Calculated properties

gaseous ScCl2(OSiMe3) (name: dichloro(trimethylsiloxo)scandium) was studied in binary-encounter-Bethe (BEB) theory on G0W0 levels//ωB97X-D3(BJ) (remark: not checked against measurements), where its Maxwellian electron-impact ionization rate coefficient at T_e = 2 eV equals 4.4e-16 m³/s, its Maxwellian electron-impact ionization rate coefficient at T_e = 3 eV equals 4.3e-15 m³/s, its Maxwellian electron-impact ionization rate coefficient at T_e = 5 eV equals 3.1e-14 m³/s and its Maxwellian electron-impact ionization rate coefficient at T_e = 10 eV equals 1.7e-13 m³/s.
gaseous SnCl3(dmae) (name: trichloro(2-dimethylaminoethoxo)tin) was studied in binary-encounter-Bethe (BEB) theory on G0W0 levels//ωB97X-D3(BJ) (remark: not checked against measurements), where its Maxwellian electron-impact ionization rate coefficient at T_e = 2 eV equals 5.3e-16 m³/s, its Maxwellian electron-impact ionization rate coefficient at T_e = 3 eV equals 5e-15 m³/s, its Maxwellian electron-impact ionization rate coefficient at T_e = 5 eV equals 3.5e-14 m³/s and its Maxwellian electron-impact ionization rate coefficient at T_e = 10 eV equals 1.9e-13 m³/s.
gaseous MnBr(CO)2 (name: bromodicarbonylmanganese) was studied in binary-encounter-Bethe (BEB) theory on G0W0 levels//ωB97X-D3(BJ) (remark: not checked against measurements), where its Maxwellian electron-impact ionization rate coefficient at T_e = 2 eV equals 6.6e-16 m³/s, its Maxwellian electron-impact ionization rate coefficient at T_e = 3 eV equals 4.2e-15 m³/s, its Maxwellian electron-impact ionization rate coefficient at T_e = 5 eV equals 2.2e-14 m³/s and its Maxwellian electron-impact ionization rate coefficient at T_e = 10 eV equals 1e-13 m³/s.
gaseous TiHF2 (name: difluorohydridotitanium) was studied in binary-encounter-Bethe (BEB) theory on Hartree-Fock orbitals with an ωB97M-V threshold (remark: not checked against measurements), where its Maxwellian electron-impact ionization rate coefficient at T_e = 2 eV equals 8.3e-17 m³/s and its Maxwellian electron-impact ionization rate coefficient at T_e = 3 eV equals 7.2e-16 m³/s.
gaseous B(SiH3) (name: (silyl)boron) was studied in binary-encounter-Bethe (BEB) theory on G0W0 levels//ωB97X-D3(BJ) (remark: not checked against measurements; a structure keeps a stray imaginary mode), where its Maxwellian electron-impact ionization rate coefficient at T_e = 2 eV equals 4.3e-16 m³/s, its Maxwellian electron-impact ionization rate coefficient at T_e = 3 eV equals 2.7e-15 m³/s, its Maxwellian electron-impact ionization rate coefficient at T_e = 5 eV equals 1.4e-14 m³/s and its Maxwellian electron-impact ionization rate coefficient at T_e = 10 eV equals 6.3e-14 m³/s.
gaseous InCl3(NCMe) (name: (acetonitrile)trichloroindium) was studied in binary-encounter-Bethe (BEB) theory on G0W0 levels//ωB97X-D3(BJ) (remark: not checked against measurements), where its Maxwellian electron-impact ionization rate coefficient at T_e = 2 eV equals 4.5e-16 m³/s, its Maxwellian electron-impact ionization rate coefficient at T_e = 3 eV equals 4.1e-15 m³/s, its Maxwellian electron-impact ionization rate coefficient at T_e = 5 eV equals 2.8e-14 m³/s and its Maxwellian electron-impact ionization rate coefficient at T_e = 10 eV equals 1.4e-13 m³/s.
gaseous RuH(CO) (name: carbonylhydridoruthenium) was studied in binary-encounter-Bethe (BEB) theory on G0W0 levels//ωB97X-D3(BJ) (remark: not checked against measurements), where its Maxwellian electron-impact ionization rate coefficient at T_e = 2 eV equals 7.4e-16 m³/s, its Maxwellian electron-impact ionization rate coefficient at T_e = 3 eV equals 4.4e-15 m³/s, its Maxwellian electron-impact ionization rate coefficient at T_e = 5 eV equals 2.2e-14 m³/s and its Maxwellian electron-impact ionization rate coefficient at T_e = 10 eV equals 9.1e-14 m³/s.
gaseous As(CF3) (name: (trifluoromethyl)arsenic) was studied in binary-encounter-Bethe (BEB) theory on G0W0 levels//ωB97X-D3(BJ) (remark: not checked against measurements), where its Maxwellian electron-impact ionization rate coefficient at T_e = 2 eV equals 1.7e-16 m³/s, its Maxwellian electron-impact ionization rate coefficient at T_e = 3 eV equals 1.4e-15 m³/s, its Maxwellian electron-impact ionization rate coefficient at T_e = 5 eV equals 9.2e-15 m³/s and its Maxwellian electron-impact ionization rate coefficient at T_e = 10 eV equals 5.1e-14 m³/s.
Within binary-encounter-Bethe (BEB) theory on G0W0 levels//ωB97X-D3(BJ), gaseous FeCp(NH2) (name: amido(cyclopentadienyl)iron) (remark: not checked against measurements) is found to have a Maxwellian electron-impact ionization rate coefficient at T_e = 2 eV of 8.6e-16 m³/s, a Maxwellian electron-impact ionization rate coefficient at T_e = 3 eV of 5.4e-15 m³/s, a Maxwellian electron-impact ionization rate coefficient at T_e = 5 eV of 2.9e-14 m³/s and a Maxwellian electron-impact ionization rate coefficient at T_e = 10 eV of 1.4e-13 m³/s.
Within binary-encounter-Bethe (BEB) theory on G0W0 levels//ωB97X-D3(BJ), gaseous Si(vinyl)4 (name: tetravinylsilane) (remark: not checked against measurements) is found to have a Maxwellian electron-impact ionization rate coefficient at T_e = 2 eV of 6.9e-16 m³/s, a Maxwellian electron-impact ionization rate coefficient at T_e = 3 eV of 5.6e-15 m³/s, a Maxwellian electron-impact ionization rate coefficient at T_e = 5 eV of 3.5e-14 m³/s and a Maxwellian electron-impact ionization rate coefficient at T_e = 10 eV of 1.8e-13 m³/s.
Within binary-encounter-Bethe (BEB) theory on G0W0 levels//ωB97X-D3(BJ), gaseous SiCl3(NiPr2) (name: trichloro(diisopropylamino)silane) (remark: not checked against measurements) is found to have a Maxwellian electron-impact ionization rate coefficient at T_e = 2 eV of 5.7e-16 m³/s, a Maxwellian electron-impact ionization rate coefficient at T_e = 3 eV of 5.3e-15 m³/s, a Maxwellian electron-impact ionization rate coefficient at T_e = 5 eV of 3.9e-14 m³/s and a Maxwellian electron-impact ionization rate coefficient at T_e = 10 eV of 2.2e-13 m³/s.
Within binary-encounter-Bethe (BEB) theory on G0W0 levels//ωB97X-D3(BJ), gaseous TeO (name: tellurium monoxide) (remark: not checked against measurements) is found to have a Maxwellian electron-impact ionization rate coefficient at T_e = 2 eV of 2.6e-16 m³/s, a Maxwellian electron-impact ionization rate coefficient at T_e = 3 eV of 1.9e-15 m³/s, a Maxwellian electron-impact ionization rate coefficient at T_e = 5 eV of 1.1e-14 m³/s and a Maxwellian electron-impact ionization rate coefficient at T_e = 10 eV of 5.1e-14 m³/s.
gaseous SbCl3(NMe3) (name: trichloro(trimethylamine)antimony) was studied in binary-encounter-Bethe (BEB) theory on G0W0 levels//ωB97X-D3(BJ) (remark: not checked against measurements), where its Maxwellian electron-impact ionization rate coefficient at T_e = 2 eV equals 6.6e-16 m³/s, its Maxwellian electron-impact ionization rate coefficient at T_e = 3 eV equals 5.6e-15 m³/s, its Maxwellian electron-impact ionization rate coefficient at T_e = 5 eV equals 3.7e-14 m³/s and its Maxwellian electron-impact ionization rate coefficient at T_e = 10 eV equals 1.9e-13 m³/s.
Within binary-encounter-Bethe (BEB) theory on G0W0 levels//ωB97X-D3(BJ), gaseous SiH2FBr (name: bromofluorosilane) (remark: not checked against measurements) is found to have a Maxwellian electron-impact ionization rate coefficient at T_e = 2 eV of 1.5e-16 m³/s, a Maxwellian electron-impact ionization rate coefficient at T_e = 3 eV of 1.4e-15 m³/s, a Maxwellian electron-impact ionization rate coefficient at T_e = 5 eV of 1.1e-14 m³/s and a Maxwellian electron-impact ionization rate coefficient at T_e = 10 eV of 5.8e-14 m³/s.
gaseous WCl5(NH2) (name: amidopentachlorotungsten) was studied in binary-encounter-Bethe (BEB) theory on G0W0 levels//ωB97X-D3(BJ) (remark: not checked against measurements), where its Maxwellian electron-impact ionization rate coefficient at T_e = 2 eV equals 5.3e-16 m³/s, its Maxwellian electron-impact ionization rate coefficient at T_e = 3 eV equals 5e-15 m³/s, its Maxwellian electron-impact ionization rate coefficient at T_e = 5 eV equals 3.4e-14 m³/s and its Maxwellian electron-impact ionization rate coefficient at T_e = 10 eV equals 1.8e-13 m³/s.
gaseous SbH2(NEt2) (name: (diethylamido)dihydridoantimony) was studied in binary-encounter-Bethe (BEB) theory on G0W0 levels//ωB97X-D3(BJ) (remark: not checked against measurements), where its Maxwellian electron-impact ionization rate coefficient at T_e = 2 eV equals 7.2e-16 m³/s, its Maxwellian electron-impact ionization rate coefficient at T_e = 3 eV equals 5.1e-15 m³/s, its Maxwellian electron-impact ionization rate coefficient at T_e = 5 eV equals 3.1e-14 m³/s and its Maxwellian electron-impact ionization rate coefficient at T_e = 10 eV equals 1.5e-13 m³/s.
gaseous BiO (name: bismuth monoxide) was studied in binary-encounter-Bethe (BEB) theory on G0W0 levels//ωB97X-D3(BJ) (remark: not checked against measurements), where its Maxwellian electron-impact ionization rate coefficient at T_e = 2 eV equals 5.1e-16 m³/s, its Maxwellian electron-impact ionization rate coefficient at T_e = 3 eV equals 3e-15 m³/s, its Maxwellian electron-impact ionization rate coefficient at T_e = 5 eV equals 1.5e-14 m³/s and its Maxwellian electron-impact ionization rate coefficient at T_e = 10 eV equals 5.9e-14 m³/s.
Within binary-encounter-Bethe (BEB) theory on G0W0 levels//ωB97X-D3(BJ), gaseous Zr(NMe2)3 (name: tris(dimethylamido)zirconium) (remark: not checked against measurements) is found to have a Maxwellian electron-impact ionization rate coefficient at T_e = 2 eV of 3.1e-15 m³/s, a Maxwellian electron-impact ionization rate coefficient at T_e = 3 eV of 1.4e-14 m³/s, a Maxwellian electron-impact ionization rate coefficient at T_e = 5 eV of 6.2e-14 m³/s and a Maxwellian electron-impact ionization rate coefficient at T_e = 10 eV of 2.6e-13 m³/s.
gaseous Ta(vinyl)F4 (name: tetrafluoro(vinyl)tantalum) was studied in binary-encounter-Bethe (BEB) theory on G0W0 levels//ωB97X-D3(BJ) (remark: not checked against measurements), where its Maxwellian electron-impact ionization rate coefficient at T_e = 2 eV equals 1.1e-16 m³/s, its Maxwellian electron-impact ionization rate coefficient at T_e = 3 eV equals 1.2e-15 m³/s, its Maxwellian electron-impact ionization rate coefficient at T_e = 5 eV equals 1.1e-14 m³/s and its Maxwellian electron-impact ionization rate coefficient at T_e = 10 eV equals 6.9e-14 m³/s.
Within binary-encounter-Bethe (BEB) theory on G0W0 levels//ωB97X-D3(BJ), gaseous GaCl2(dmp) (name: dichloro(3-dimethylaminopropyl)gallium) (remark: not checked against measurements) is found to have a Maxwellian electron-impact ionization rate coefficient at T_e = 2 eV of 5.6e-16 m³/s, a Maxwellian electron-impact ionization rate coefficient at T_e = 3 eV of 5e-15 m³/s, a Maxwellian electron-impact ionization rate coefficient at T_e = 5 eV of 3.4e-14 m³/s and a Maxwellian electron-impact ionization rate coefficient at T_e = 10 eV of 1.8e-13 m³/s.
Within binary-encounter-Bethe (BEB) theory on G0W0 levels//ωB97X-D3(BJ), gaseous CuClBr (name: bromochlorocopper) (remark: not checked against measurements) is found to have a Maxwellian electron-impact ionization rate coefficient at T_e = 2 eV of 2.1e-16 m³/s, a Maxwellian electron-impact ionization rate coefficient at T_e = 3 eV of 2e-15 m³/s, a Maxwellian electron-impact ionization rate coefficient at T_e = 5 eV of 1.3e-14 m³/s and a Maxwellian electron-impact ionization rate coefficient at T_e = 10 eV of 7e-14 m³/s.
Within binary-encounter-Bethe (BEB) theory on G0W0 levels//ωB97X-D3(BJ), gaseous SnH2I (name: dihydridoiodotin) (remark: not checked against measurements) is found to have a Maxwellian electron-impact ionization rate coefficient at T_e = 2 eV of 7.2e-16 m³/s, a Maxwellian electron-impact ionization rate coefficient at T_e = 3 eV of 4.8e-15 m³/s, a Maxwellian electron-impact ionization rate coefficient at T_e = 5 eV of 2.6e-14 m³/s and a Maxwellian electron-impact ionization rate coefficient at T_e = 10 eV of 1.1e-13 m³/s.
Within binary-encounter-Bethe (BEB) theory on G0W0 levels//ωB97X-D3(BJ), gaseous AlCl2(StBu) (name: (tert-butanethiolato)dichloroaluminium) (remark: not checked against measurements) is found to have a Maxwellian electron-impact ionization rate coefficient at T_e = 2 eV of 5.3e-16 m³/s, a Maxwellian electron-impact ionization rate coefficient at T_e = 3 eV of 4.7e-15 m³/s, a Maxwellian electron-impact ionization rate coefficient at T_e = 5 eV of 3.3e-14 m³/s and a Maxwellian electron-impact ionization rate coefficient at T_e = 10 eV of 1.8e-13 m³/s.
gaseous SnCl2(NH2)2 (name: diamidodichlorotin) was studied in binary-encounter-Bethe (BEB) theory on G0W0 levels//ωB97X-D3(BJ) (remark: not checked against measurements), where its Maxwellian electron-impact ionization rate coefficient at T_e = 2 eV equals 3.2e-16 m³/s, its Maxwellian electron-impact ionization rate coefficient at T_e = 3 eV equals 3e-15 m³/s, its Maxwellian electron-impact ionization rate coefficient at T_e = 5 eV equals 2.1e-14 m³/s and its Maxwellian electron-impact ionization rate coefficient at T_e = 10 eV equals 1.1e-13 m³/s.